Computed values

Formula; Symmetry; System; Theory; Remark; Result
Si₀.₅Ge₀.₅(100)-(2×1), with one Cl on each dimer atom; -; etch step H(g) → H (on its neighbour Si), with the surface's Ge-Si parted (the first reaction of H• near the Ge-Si dimer bond of (*Si)2(*SiCl)GeCl), at a site where one Si atom starts bonded to Cl at 2.04, Ge at 2.38, Ge at 2.39, Ge at 2.46 Å, 1.22 nm² cell; r2SCAN+rVV10; "this method missed its lab check on barriers; another bond may react more easily; no saddle was found; one random arrangement of the alloy; semilocal DFT tends to lower or remove radicals' barriers"; activation barrier (from the start of the path) 0.00 eV
amorphous In-Zn-O with In:Zn = 2:1; -; "In atom (with a share of the trapped electrons; neighbours O at 2.03, 2.18, 2.18 and 2.39 Å; nearest metal In at 2.83 Å; 1.65 Å from the defect) at an O vacancy (charge 0; the missing O was bonded to 3 In; nearest metals In at 1.6 Å, In at 2.0 Å, In at 2.3 Å, In at 3.6 Å and In at 3.6 Å)"; r2SCAN meta-GGA; "not checked against measurements; a learned potential made the glass; it may ionize in a larger cell; with the core hole its sign may differ"; "initial-state In 1s binding-energy shift (relative to its element's mean in the defect-free film) 0.17 eV; initial-state In 1s binding-energy shift (relative to the same atom without the defect) 0.54 eV"
gas-phase ligand exchange MoH2Cp2 + AlH3 → MoH3Cp + AlH2Cp; -; -; ωB97X-D3(BJ); -; "reaction entropy at 298 K and 1 bar 86.2 J/(mol K); zero-point contribution to the reaction enthalpy -9.8 kJ/mol"
gas-phase dissociative attachment (e + Cu(OH)₂ → OH + Cu(OH)⁻); -; -; PBE0-D3(BJ)//ωB97X-D3(BJ); "not checked against measurements; the double hybrid and the other functionals disagree"; thermochemical threshold energy at 0 K 2.05 eV
clean Ge-terminated Si(001)-(2×1); -; "reaction Al (second layer) + Ge (top layer) → Al (top layer) + Ge (second layer) (direct exchange between the top two layers; the two bonded atoms swap places directly, with no adatom or vacancy to help), 2.36 nm² cell"; HSE06-D3(BJ)//r2SCAN+rVV10; not checked against measurements; reaction energy (to the product, at the best site found) -0.46 eV
gas-phase DEA reaction MgH(NH₂) + e⁻ → Mg(NH₂)⁻ + H; -; -; PBE0-D3(BJ)//ωB97X-D3(BJ); not checked against measurements; thermochemical threshold energy at 0 K 1.81 eV
gas-phase dissociative electron attachment e⁻ + WCl5(NEtMe) → WCl5 + NEtMe⁻; -; -; B2GP-PLYP-D3(BJ)//ωB97X-D3(BJ); not checked against measurements; thermochemical threshold energy at 0 K 1.99 eV
4L MoS₂ with the stacking sequence AbA/BcB/CaC/AcA; -; sites lettered from the bottom, anions in capitals; r2SCAN+rVV10; not checked against measurements; "valence band maximum relative to the vacuum above (at Γ) -5.572 eV; share of the valence band maximum on layer 1 from the bottom 6 %; share of the valence band maximum on layer 2 from the bottom 34 %; share of the valence band maximum on layer 3 from the bottom 47 %; share of the valence band maximum on layer 4 from the bottom 13 %; conduction band minimum relative to the vacuum above (at K) -4.495 eV"
Si₂N dangling-bond center near the Si(001)–Si₃N₄ interface after H addition; -; 0.7 Å into the Si from interface 1; r2SCAN meta-GGA; "one site in one model; a lower structure may be missing; the same calculation in HSE06 missed its lab check"; "binding energy (positive if bound) relative to interstitial H 4.3 Å into the amorphous Si3N4 (Fermi level at the VBM of Si) 1.31 eV; binding energy (positive if bound) relative to interstitial H 4.3 Å into the amorphous Si3N4 (Fermi level at mid-gap of Si) 1.31 eV; binding energy (positive if bound) relative to interstitial H 4.3 Å into the amorphous Si3N4 (Fermi level at the CBM of Si) 1.31 eV"
Ag(111) with 3.5 F/nm² on the terrace; -; etch step *AgF + *F → AgF2(g) (the Ag is an adatom, and takes F from the terrace), 1.15 nm² cell; transition-state theory on rev-vdW-DF2//r2SCAN+rVV10; "not checked against measurements; a lower path may exist; the products lie above the transition state"; "log10 of the rate constant of crossing the barrier in s⁻¹ (25 °C) 10.7; log10 of the rate constant of crossing the barrier in s⁻¹ (250 °C) 11.5; log10 of the rate constant of crossing the barrier in s⁻¹ (600 °C) 11.9"
clean Mo(110); -; "reaction Mo(CO)6 → Mo(CO)5* + CO* at a full inhibitor layer of hexanethiol (bound by HexSH → C6H13* + S* + ½ H2; 2.6 per nm²), 1.54 nm² cell, gas at 10 Pa"; transition-state theory on optB88-vdW//r2SCAN+rVV10; "not checked against measurements; from a constrained structure, not a true saddle; other bonds change too; the inhibitors move aside, over an unknown barrier; the product can fall back, so it assumes a further step that takes 1 s; the top may be a constrained point on the way into the layer; with estimated vibrations"; "log10 of the net rate per site in s⁻¹, ignoring competing reactions (150 °C) -3.9; log10 of the net rate per site in s⁻¹, ignoring competing reactions (250 °C) -6.0; log10 of the net rate per site in s⁻¹, ignoring competing reactions (350 °C) -7.4"
melt-quenched amorphous InGaZnO₄ (quench rate 270 K/ps); -; Ga atom (bonded to 4 O at 1.84 to 1.87 Å) (the lower in coupling of 2 such), defect-free, quenched sample 2; r2SCAN with semicore states; "such values missed their lab check; a learned potential made the glass"; quadrupole coupling C_Q of ⁷¹Ga -10.5 MHz
hexagonal La2O3; P-3m1; Ge on La's site, in its lowest form at each charge; r2SCAN meta-GGA; not checked against measurements; "relaxation volume (charge -1, Fermi level at the valence band top) 4.0 Å³; relaxation volume (charge -1, Fermi level at the conduction band bottom) 3.7 Å³; slope of the formation energy with tensile biaxial strain in the (001) plane (charge -1, Fermi level at the valence band top) -31 meV/%; slope of the formation energy with tensile strain under uniaxial stress along [100] (charge -1, Fermi level at the valence band top, minimum over orientations) -12 meV/%; slope of the formation energy with tensile strain under uniaxial stress along [100] (charge -1, Fermi level at the valence band top, maximum over orientations) -3 meV/%"
O₂_i molecule in a-In-Ga-Zn-O at an In:Ga:Zn atomic ratio of 3:2:1; -; charge -2, as a peroxide ion, with O bonded to Ga at 1.91 Å, and O bonded to Ga at 1.87 Å, In at 2.09 Å; r2SCAN meta-GGA; a learned potential made the glass; "O-O bond length 1.474 Å; highest harmonic wavenumber of the defect's atoms, with the host held 885 cm-1; mean Bader charge of that O -0.72 e"
4H-SiC; P6₃mc; boron–fluorine complex (B_C–F_C), 4H polytype, charge +1, spin 1/2, on the quasi-cubic site of C and the quasi-cubic site of C, about C1 symmetry, nucleus: Si with 3 C at 1.89 to 1.90 Å and 1 B at 1.96 Å, 6.32 Å from the atom with the most spin; DD-PBE0 on HSE06 geometries; this charge is never the stable one; net spin on the atom (in its Voronoi cell) 0.013 electrons
Se-site-doped 2H-WSe₂ (P63/mmc) with an atomic ratio P/(Se + P) of 1.56% (5.0×10²⁰ cm⁻³); -; bulk layered crystal, periodic array of neutral dopants, at the undoped r2SCAN+rVV10 lattice, no spin-orbit coupling; r2SCAN on r2SCAN+rVV10 geometries; "not checked against measurements; the sampled k-points may miss some valleys"; "Fermi level below the valence band edge 0.232 eV; Fermi level below the conduction band edge 1.309 eV"
gaseous IrH(CO)2; -; name: dicarbonylhydridoiridium; ωB97M-V//ωB97X-D3(BJ); not checked against measurements; "vertical ionization energy 8.36 eV; adiabatic ionization energy 7.91 eV; vertical electron affinity 1.21 eV; adiabatic electron affinity 1.59 eV; anion vertical detachment energy 2.07 eV"
t-ZrO₂ (112) slab in vacuum (P42/nmc, 8 cation layers); -; indexed on a 3.6 × 3.6 × 5.2 Å cell, with 1 HF taken up on each face per 37 Å² cell; r2SCAN+rVV10; "not checked against measurements; it may have no barrier to the lower form; sensitive to the arrangement of H; only metastable; the k-mesh can miss a band edge"; electron affinity (from the bulk band edge, mean of both faces) 4.06 eV
H diffusing outward at the Cu(111) surface; -; 2.0 H atoms/nm², from its most stable site up to 2.15 Å deep to that on the surface; BEEF-vdW on rescaled rev-vdW-DF2 geometries; -; overall barrier (without zero-point energy) 0.02 eV
gas-phase reaction Ru(CO)4(PEt3) → Ru(CO)3(PEt3) + CO; -; -; ωB97M(2)//PBE0-D3(BJ); this method missed its lab check; bond dissociation enthalpy at 298 K 150.0 kJ/mol
unsupported monoclinic θ-Al₂O₃(2̄01) film (C2/m, 8 cation layers); -; indexed on a 11.8 × 2.9 × 5.6 Å cell, bare; r2SCAN+rVV10; not checked against measurements; "mean bond length in cation layer 1 (counted from the surface, mean of both faces) 1.828 Å; mean bond length in cation layer 2 (counted from the surface, mean of both faces) 1.836 Å; mean bond length in cation layer 3 (counted from the surface, mean of both faces) 1.847 Å; mean bond length in cation layer 4 (counted from the surface, mean of both faces) 1.852 Å"
gas-phase dissociative electron attachment e⁻ + GaMe2(NH2) → GaMe(NH2) + CH3⁻; -; -; B2GP-PLYP-D3(BJ)//ωB97X-D3(BJ); not checked against measurements; thermochemical threshold energy at 0 K 3.28 eV
Cl atom loss from gaseous SiCl₂I to form SiClI; -; -; PBE0-D3(BJ)//ωB97X-D3(BJ); not checked against measurements; bond dissociation energy at 0 K 3.05 eV
amorphous MoO3 with 4.1 OH per nm² (a model of molybdenum's native oxide) versus methylated amorphous SiO2 (a model of SiOCH), with 2.8 Si-CH3 and 1.4 OH per nm²; -; initial uptake of bis(ethylcyclopentadienyl)ruthenium with no inhibitor, precursor at 10 Pa; transition-state theory on rev-vdW-DF2//r2SCAN+rVV10 (no better than guessing on published processes); "this method missed its lab check on sticking probabilities; first steps on ideal surfaces, not a film's selectivity; one patch of a glass that a learned potential made; the slab may have a lower form; this approach missed its lab check on selectivity; uptake on SiOCH may be too high"; "log10 of the uptake rate on oxidised Mo over that on SiOCH (250 °C) 11.4; log10 of the uptake rate on oxidised Mo over that on SiOCH (350 °C) 8.9"